First-principles data

* gaseous Mo(MeCp)(CO), name: carbonyl(methylcyclopentadienyl)molybdenum: B2GP-PLYP-D3(BJ)//ωB97X-D3(BJ) (remark: this method's mean absolute error is over its lab check's limit; a ground state's spin is unsure; spin-contaminated) adiabatic ionization energy 6.33 eV
* boron-doped wurtzite Al0.75Sc0.25N (8.33% of cation sites), (0001) film, εxx = εyy = -3%, single SQS cell (Al32Sc12B4N48): DFT-PBEsol (remark: not checked against measurements) static permittivity perpendicular to c (at fixed strain) 10.80, static permittivity along c (at fixed strain) 11.86
* amorphous SiO2 with 4.1 OH per nm², etch step (*O)2SiF2 + HF(g) + NH3(g) → (*O)SiF3 + *OH + NH3(g) (HF breaking the Si-O back bond, with NH3 as the proton's relay; once the site has reacted with 1 HF), at a site where one Si atom starts bonded to F at 1.57, F at 1.58, O at 1.59, O at 1.61 Å, 1.45 nm² cell: r2SCAN+rVV10 (remark: one patch of a glass that a learned potential made; one site of one small amorphous model; the surface is metastable, as it has a lower form) length of the new Si-F bond in the product 1.57 Å, length of the new O-H bond in the product 0.97 Å
* InGaZnO4 with an amorphous structure, O atom (bonded to 3 In and 1 Ga; 3.83 Å from the defect) at an O vacancy holding one H (charge +1; as H on metal; the missing O was bonded to 1 In and 3 Ga; nearest metals Ga at 2.0 Å, Ga at 2.3 Å, Ga at 2.4 Å, In at 2.5 Å and Ga at 3.7 Å): DFT (r2SCAN) (remark: such values missed their lab check; a learned potential made the glass) quadrupole coupling C_Q of ¹⁷O -2.27 MHz, field-gradient asymmetry η 0.70